Simulation summary

With r2SCAN, we obtain for the a-Hf0.9P0.1O2.05–4H-SiC interface (remark: a learned potential made the glass) an insulator density of 7.890 g/cm³ and an insulator's optical permittivity of 3.759.

With r2SCAN+rVV10 with HSE06 band edges, we obtain for the Ir2Si (010)/TaON (100) contact (remark: this method failed a lab check: a barrier's change between two metals on one substrate) an electron barrier of 0.36 eV and a hole barrier of 2.72 eV.

With r2SCAN with hybrid band edges, we obtain for amorphous Ba0.8Hf0.2O1.2 on 4H-SiC (remark: a learned potential made the glass; this method failed a lab check: barrier for electrons) an electron barrier of -0.156 eV.

Calculations on Imma Ca3GeO(001) on Pm-3m RbHgF3(110) with r2SCAN+rVV10 with HSE06 band edges yield a valence offset (film less substrate) of 2.45 eV and a conduction offset (film less substrate) of 0.83 eV.

With r2SCAN+rVV10 with HSE06 band edges, we obtain for Os (0001) in contact with polar orthorhombic hafnia-type HfO2 (210) an electron barrier of 2.88 eV.

With r2SCAN+rVV10 with dielectric-dependent hybrid r2SCAN band edges, we obtain for CuInTe2 (110) with an InAs (110) overlayer a valence offset (film less substrate) of -0.32 eV.

Calculations on MgB2 (10-10) on a K2PtS2 (011) substrate with r2SCAN+rVV10 (remark: this method failed a lab check: work of separation) yield a work of separation of 1.07 J/m².

With r2SCAN+rVV10 with HSE06 band edges, we obtain for 1L-HfSeS/1L-PdS2 an electron barrier from the lower sheet into the upper of -0.711 eV.

Calculations on the SrSn0.25Hf0.75O3/LaLuO3 interface on SrSn0.25Hf0.75O3(001) with a dielectric-dependent hybrid + spin-orbit coupling (remark: this method failed a lab check: barrier for electrons) yield an electron barrier from the first layer into the second of 0.881 eV.

Calculations on crystalline Nb3Al on amorphous ZrO2 with 7 O/nm² between them with r2SCAN with HSE06 band edges (remark: a learned potential made the glass; doubtful) yield a hole barrier of 4.028 eV.

With r2SCAN, we obtain for interstitial Cl at the C54-TiSi2(010)/Si(001) interface (1.35×10¹⁴ per cm²) (remark: another sort of site lies lower; the contact is strongly strained; a lone dopant may differ; an idealized interface; this method failed its lab check) an energy relative to the main interface site (as an interstitial, in the interior of Si) of 2.05 eV, an energy relative to the main interface site (as an interstitial, in the interface) of 0.00 eV, an energy relative to the main interface site (in place of Si, in the first atomic layer of Si) of -0.72 eV, an energy relative to the main interface site (in place of Si, in the second atomic layer of C54-TiSi2) of -0.66 eV, an energy relative to the main interface site (in place of Si, in the interior of C54-TiSi2) of 0.66 eV and an energy relative to the main interface site (as an interstitial, in the interior of C54-TiSi2) of 3.06 eV.

With r2SCAN with HSE06 band edges, we obtain for the PdSn3–F-terminated diamond (111) interface (remark: this method failed its lab check) an electron barrier of 0.89 eV and a hole barrier of 4.41 eV.

With r2SCAN, we obtain for the a-ZrO2/crystalline HfYC2 interface (remark: a learned potential made the glass; this method failed its lab check) an effective work function of 3.562 eV.

Calculations on La2Zr2O7 (110) with a SnSb2Te4 (0001) overlayer with r2SCAN+rVV10 with HSE06 band edges yield a valence offset (film less substrate) of 1.87 eV and a conduction offset (film less substrate) of -3.45 eV.

With r2SCAN+rVV10, we obtain for Au (001) in contact with polar orthorhombic hafnia-type ZrO2 (110) (remark: this method failed a lab check: a work of adhesion's change between two substrates) a work of separation of 1.07 J/m², a work of adhesion (at most twice the metal's surface energy) of 1.07 J/m² and a contact angle of 103 degrees.

Calculations on BiF3 (100) with a GeS (100) overlayer with r2SCAN+rVV10 with HSE06 band edges yield a valence offset (film less substrate) of 3.03 eV.

Calculations on 1L-SnSe2/1L-InSe with r2SCAN+rVV10 yield a binding energy of 11.91 meV/Å², a spacing of 3.516 Å and an interface dipole of 0.023 eV.

With r2SCAN with HSE06 band edges, we obtain for the ScNi2Ga–N-terminated diamond (111) interface (remark: this method failed its lab check) an electron barrier of 0.51 eV and a hole barrier of 4.79 eV.

Calculations on Fm-3m PtIn2(111) on Fm-3m Ir(111) with r2SCAN+rVV10 yield a work of separation of 3.02 J/m², a shortest distance across of 2.74 Å and a contact potential of -1.49 eV.

With r2SCAN+rVV10 with HSE06 band edges, we obtain for the YPt3 (100)/CaHCl (001) contact (remark: this method failed a lab check: a barrier's change between two metals on one substrate) an electron barrier of 2.35 eV and a hole barrier of 2.57 eV.

Calculations on monoclinic HfO2 (11-1) on a ZrN (100) substrate with r2SCAN+rVV10 (remark: carriers leaked into the film; an idealized interface; this method failed its lab check) yield an inverse interface capacitance with frozen ions of -1.0 m²/F and an added equivalent oxide thickness with frozen ions of -0.4 Å.

With r2SCAN with HSE06 band edges, we obtain for the Ru–CdSe (0001) interface (remark: this method failed a lab check: a barrier's change between two contacts on one III–V crystal; this method failed a lab check: a barrier's change between two nitrides or other such compounds on Si or Ge) an electron barrier of -0.53 eV and a hole barrier of 1.95 eV.

With a dielectric-dependent hybrid + spin-orbit coupling, we obtain for the BaSnO3/KTaO3 interface on NdScO3(001) a hole barrier from the first layer into the second of -0.368 eV, a computed first layer's gap of 3.632 eV and a computed second layer's gap of 3.717 eV.

Calculations on GaAs (110) on an InGaAs2 (100) [zincblende (110)] substrate with r2SCAN+rVV10 yield a work of separation of 1.58 J/m², a shortest distance across of 2.46 Å and an interface dipole of -0.03 eV.

Calculations on KTa0.25Nb0.75O3/PbHfO3 on PbHfO3(001) with a dielectric-dependent hybrid + spin-orbit coupling (remark: this method failed a lab check: barrier for electrons) yield an electron barrier from the first layer into the second of 1.119 eV.

With r2SCAN+rVV10, we obtain for Cu (111) on a Ta2N (0001) substrate a work of separation of 4.40 J/m², a shortest distance across of 2.47 Å and a contact potential of -0.01 eV.

With r2SCAN+rVV10, we obtain for Ca(OH)2 (0001) on a WS2 monolayer substrate (remark: an idealized interface; this method failed its lab check) an inverse interface capacitance with frozen ions of 8.8 m²/F and an added equivalent oxide thickness with frozen ions of 3.0 Å.

Calculations on the InP3–4H-SiC (000-1) interface with r2SCAN yield an interface energy of 1.58 J/m².

With r2SCAN+rVV10 with HSE06 band edges, we obtain for P-3m1 Ba5Ta4O15(0001) on P41212 TeO2(101) a valence offset (film less substrate) of 0.52 eV and a conduction offset (film less substrate) of 0.75 eV.

With r2SCAN+rVV10, we obtain for Ga (010) in contact with diamond-type C (001) (remark: this method failed its lab check) a work of separation of 2.72 J/m², a work of adhesion (at most twice the metal's surface energy) of 2.64 J/m² and a contact angle of 0 degrees. In the lab, Ga on C (graphite) shows a work of adhesion of 0.16 J/m² (1273 K, liquid metal, contact angle).

Calculations on Hf2Si (211) on a hexagonal MoTe2 (0001) substrate with r2SCAN+rVV10 yield a shortest distance across of 2.62 Å and an interface dipole of -0.12 eV.

Calculations on the Si0.5Ge0.5/Si(001) heterostructure with an interfacial Ge or Si atom replaced by Sb (1.69×10¹⁴ per cm²) with HSE06 (remark: the alloy is an ordered stand-in) yield a segregation energy (from the interior of Si) of 0.00 eV, a segregation energy (from the interior of Si0.5Ge0.5) of -0.05 eV and a partition energy (inside Si0.5Ge0.5 less inside Si) of 0.05 eV.